{"compound": "Ca2Pt2Cd", "space_group": "Immm, #71", "system": "(101) top surface, current along [11-1], single crystal with fully diffuse surfaces", "method": "r²SCAN + a Boltzmann size-effect model", "remark": "not checked against measurements; its bulk resistivity comes from a calculation that missed its lab check", "square-wire resistivity at 295 K (5 nm wide) [μΩ cm]": 52.0, "square-wire resistivity at 295 K (10 nm wide) [μΩ cm]": 31.7, "square-wire resistivity at 295 K (20 nm wide) [μΩ cm]": 21.4}
{"compound": "amorphous indium gallium zinc oxide with an atomic ratio of In:Ga:Zn = 3:2:1", "system": "In atom (bonded to 6 O; 3.26 Å from the defect) at an O vacancy with two H 2.1 and 4.1 Å away (charge +2; as one H on metal and a hydroxyl; the missing O was bonded to 1 In and 2 Ga; the metals nearest to the vacant site are Ga at 2.4 Å, In at 2.5 Å, Ga at 2.6 Å, In at 3.2 Å and In at 3.3 Å)", "method": "HSE06 on r²SCAN geometries", "remark": "such values missed their lab check, which had only other elements; a learned potential made the glass", "quadrupole coupling C_Q of ¹¹⁵In [MHz]": 159}
{"compound": "InAlP2:O (space group P-4m2) with O substituting 6.25% of P, [O_P] = 1.4×10²¹ cm⁻³", "system": "ordered alloy, periodic array of neutral dopants, at the undoped r2SCAN lattice, no spin-orbit coupling", "method": "DFT (r2SCAN)", "remark": "not checked against measurements", "energy of the conduction valley at 0.21 of the way from Γ to Z relative to the band edge (undoped host) [eV]": 0.134, "change on doping in the energy of the conduction valley at 0.21 of the way from Γ to Z relative to the band edge [eV]": -0.008, "energy of the conduction valley at R relative to the band edge (undoped host) [eV]": 0.267}
{"compound": "HfZrO4", "space_group": "Pc", "system": "Sc on Hf's site next to a vacancy of O, on the O site with 2 Hf + 2 Zr neighbours at a mean 2.19 Å, net spin 1 μB at charge -2 and 0 μB at charge -3, in a metastable form at charge -3", "method": "DD-r²SCAN", "remark": "the pair isn't bound at some charges; the host itself traps this carrier about as well", "transition level above valence band (-2/-3) [eV]": 5.99, "transition level below conduction band (-2/-3) [eV]": 0.35}
{"compound": "amorphous indium gallium zinc oxide with an atomic ratio of In:Ga:Zn = 2:1:3", "system": "Zn atom (bonded to 4 O; 2.85 Å from the defect) at interstitial H (charge -1; as a hydroxyl; nearest metals In at 2.5 Å, In at 2.5 Å, Zn at 2.9 Å, In at 2.9 Å and Zn at 3.0 Å)", "method": "HSE06 on r²SCAN geometries", "remark": "such values missed their lab check; a learned potential made the glass; metals trap two of the electrons, and in HSE06 such forms are almost never as stable as charge +1; includes a lasting rearrangement of the glass", "quadrupole coupling C_Q of ⁶⁷Zn [MHz]": 41.1}
{"compound": "reaction MoH2Cp2* → MoHCp2* + H* on Si-terminated tetragonal MoSi2(112) precovered with 3.0 (Cp) per nm²", "system": "1.65 nm² cell", "method": "r²SCAN+rVV10//rev-vdW-DF2", "remark": "the same calculation in rev-vdW-DF2 missed its lab check on clean surfaces' barriers; the search may have missed a lower arrangement of the layer; it binds differently on the clean surface", "energy of the transition state less that on the clean surface, both relative to the gas [eV]": 0.71}
{"compound": "outward diffusion of N at the Ru(10-10) surface", "system": "the most weakly bound atom of an adsorbed layer of 10.1 N atoms/nm² (7 per cell), with the others left on the surface, from its most stable site 2.15 to 4.3 Å deep to that up to 2.15 Å deep", "method": "r²SCAN+rVV10 on rescaled rev-vdW-DF2 geometries", "remark": "not checked against measurements; the saddle leads to a state with another adatom moved", "overall barrier (without zero-point energy) [eV]": 1.11}
{"compound": "Cr impurity at the bcc-Mo Σ11(113)[1-10] STGB", "system": "one solute atom per 0.99 nm²", "method": "DFT-PBEsol", "remark": "the same calculation in r2SCAN missed its lab check", "segregation energy from a substitutional site in bulk Mo (negative if bound) (most stable site) [eV]": -0.80}
{"compound": "Al(N(CH3)2)Cp adsorbed on Al/Cu-terminated η2-CuAl(001) (axes b < c < a)", "method": "rev-vdW-DF2", "shortest bond from adsorbate Al to surface Cu [Å]": 2.56, "shortest bond from adsorbate Al to surface Al [Å]": 2.64, "shortest bond from adsorbate N to surface Al [Å]": 2.01, "Al-N bond length within the adsorbate [Å]": 1.98, "C-N bond length within the adsorbate [Å]": 1.49, "Al-C bond length within the adsorbate [Å]": 2.10}
{"compound": "alpha-alumina", "system": "Si–C complex (SiAl–CO), in its lowest form at each charge", "method": "hybrid DFT (HSE06)", "remark": "not checked against measurements", "relaxation volume (charge 0) [Å³]": 2.7}
{"compound": "Ru(EtCp)2 adsorbed on Al-terminated RuAl(100) precovered with 6.2 CH3 per nm²", "system": "1.61 nm² cell", "method": "r²SCAN+rVV10//rev-vdW-DF2", "remark": "the same calculation in rev-vdW-DF2 missed its lab check on clean surfaces; it binds differently on the clean surface", "change in adsorption energy from the clean surface (positive if weaker) [eV]": -0.18}
{"compound": "substitutional nitrogen impurity (N_O) in amorphous In-Ga-Zn-O of composition In:Ga:Zn = 1:4:1", "system": "mean over sites", "method": "HISS", "remark": "a learned potential made the glass; not checked against measurements, and a related check on crystals missed; a single hole may be bound too weakly", "effective correlation energy U [eV]": 0.16}
{"compound": "the reaction 8 ZrCpCl3(g) + SiCl4(g) + 20/3 H2(g) → ZrSi(s) + 7 ZrCl4(g) + 20/3 C2H4(g) + 40/3 C2H2(g)", "method": "optB88-vdW//rev-vdW-DF2", "remark": "this method missed its lab check, putting depositions too far uphill", "electronic reaction energy [eV]": 34.24, "reaction free energy with each gas at 1 bar (200 °C) [eV]": 23.53, "reaction free energy with each gas at 1 bar (300 °C) [eV]": 21.40, "reaction free energy with each gas at 1 bar (400 °C) [eV]": 19.29}
{"compound": "CF4 adsorbed on the bare (111) facet of Al", "system": "coverage 0.91 per nm², intact", "method": "r²SCAN+rVV10", "remark": "this method missed its lab check", "adsorption energy (negative if bound) [eV]": -0.16}
{"compound": "NbAl3", "space_group": "I4/mmm", "system": "Re migration by the vacancy mechanism, starting from Re on Al's site and a vacancy of Al, whose lowest pair has Re moved to Nb's site, rich limits set by the pure elements or spontaneous vacancies, ignoring other compounds", "method": "PBEsol on r²SCAN geometries", "remark": "the same calculation in r2SCAN missed its lab check; an upper bound; diffusion in real samples may be far faster", "activation energy of diffusion with equilibrium vacancies (Nb-rich) [eV]": 2.44, "activation energy of diffusion with equilibrium vacancies (Al-rich) [eV]": 3.00}
{"compound": "wurtzite gallium nitride", "system": "F–Al complex (FN–AlGa), charge 0", "method": "DFT (r2SCAN)", "remark": "such values missed their lab check, which had only other elements", "initial-state Ga 2p binding-energy shift from the perfect crystal (one atom 2.8 Å from the defect's centre) [eV]": 0.71, "initial-state Ga 2p binding-energy shift from the perfect crystal (mean over 2 atoms 2.9 Å from the defect's centre) [eV]": 0.07, "initial-state Ga 2p binding-energy shift from the perfect crystal (one atom 3.0 Å from the defect's centre) [eV]": -0.16, "initial-state Ga 2p binding-energy shift from the perfect crystal (one atom 3.5 Å from the defect's centre) [eV]": -0.06, "initial-state Ga 2p binding-energy shift from the perfect crystal (one atom 3.7 Å from the defect's centre) [eV]": 0.07, "initial-state Ga 2p binding-energy shift from the perfect crystal (one atom 3.8 Å from the defect's centre) [eV]": 0.13}
{"compound": "2H-MoS2 (P63/mmc) with As on 1.56% of the S sites (5.8×10²⁰ cm⁻³)", "system": "bulk layered crystal, periodic array of neutral dopants, at the undoped r2SCAN+rVV10 lattice, no spin-orbit coupling", "method": "TASK on r²SCAN+rVV10 geometries", "remark": "the same calculation in HSE06 missed its lab check", "optical effective mass (undoped host with as many holes in jellium) [m_e]": 0.813, "unscreened plasma energy (undoped host with as many holes in jellium) [eV]": 0.989}
{"compound": "aqueous Si-Si cleavage reaction between HF and the Si(SiH3)(OH)2-SiH3 cluster model of silicon", "system": "2 further explicit waters, etchant at 1 mol/L, associative path", "method": "PBE0-D3(BJ)/SMD//B3LYP-D4", "remark": "this method missed its lab check", "Gibbs energy barrier at 25 °C (largest rise from the reactants or any minimum reached first) [kJ/mol]": 82.4, "log10 of the Eyring rate per bond in s⁻¹ (25 °C, 1 mol/L of etchant)": -1.6}
{"compound": "Co", "space_group": "Fm-3m", "system": "(557) surface, unreconstructed, vicinal to (111)", "method": "RPBE on rescaled PBEsol geometries", "remark": "not checked against measurements", "work function [eV]": 4.57, "observed": "Co (fcc, Fm-3m): work function = 5 eV"}
{"compound": "amorphous indium gallium zinc oxide with an atomic ratio of In:Ga:Zn = 3:1:1", "system": "11 O atoms (those within 4 Å of the defect) at an O vacancy holding one H (charge +1; as H on metal; the missing O was bonded to 2 In, 1 Ga and 1 Zn; nearest metals Ga at 1.7 Å, In at 2.2 Å, In at 2.3 Å, Zn at 2.7 Å and Ga at 3.2 Å)", "method": "DFT (r2SCAN)", "remark": "not checked against measurements; a learned potential made the glass; includes a lasting rearrangement of the glass; without the cell's charged background, about 0.2 eV higher per unit of positive charge", "mean initial-state O 1s binding-energy shift (relative to the same atoms without the defect) [eV]": -0.04}
{"compound": "Sn_Ga + H near the interface of amorphous HfO2 on amorphous InGaZnO4", "system": "1.2 Å into the amorphous InGaZnO4 from interface 1", "method": "DFT (r2SCAN)", "remark": "one site in one model; this method missed its lab check", "O-H bond length (charge state +2) [Å]": 1.003, "harmonic O-H stretch wavenumber (charge state +2) [cm-1]": 2972, "anharmonic O-H stretch wavenumber (charge state +2) [cm-1]": 2524, "harmonic O-D stretch wavenumber (charge state +2) [cm-1]": 2164, "anharmonic O-D stretch wavenumber (charge state +2) [cm-1]": 1937}
{"compound": "Nb3Al (triniobium aluminide)", "space_group": "Pm-3n, #223", "system": "O at a vacancy of Nb near Nb on Al's site", "method": "DFT (r2SCAN)", "remark": "the lattice has imaginary phonons in one or more functionals; may depend on the cell's size", "distance from the O defect atom to the nearest Nb site of the perfect lattice [Å]": 1.58}
{"compound": "Zn4SeS3", "space_group": "P-43m, #215", "system": "substitutional Sc impurity at the Zn site (ScZn), an ordered alloy", "method": "DD-RSH-CAM", "remark": "a lower state may be missing; a charge may not be stable; this method missed its lab check on levels", "zero phonon line (hole capture at charge 0) [eV]": 3.39, "relaxation energy (hole capture at charge 0) [eV]": 0.35, "mean phonon energy (hole capture at charge 0) [meV]": 35, "lower bound on the Huang Rhys factor (hole capture at charge 0)": 10.1, "classical barrier to nonradiative capture (hole capture at charge 0) [eV]": 6.51, "emission peak if radiative (hole capture at charge 0) [eV]": 3.04}
{"compound": "C-type Dy2O3", "system": "nickel on the dysprosium site, 8a site, CN = 6 (O), d_avg = 2.28 Å", "method": "r²SCAN with HSE06 band edges", "remark": "less sure for a partly filled d or f shell; the host's gap may be too narrow; this method missed its lab check", "transition level above valence band (-1/-2) [eV]": 4.72, "transition level below conduction band (-1/-2) [eV]": 0.73, "transition level above valence band (-2/-3) [eV]": 5.10, "transition level below conduction band (-2/-3) [eV]": 0.35}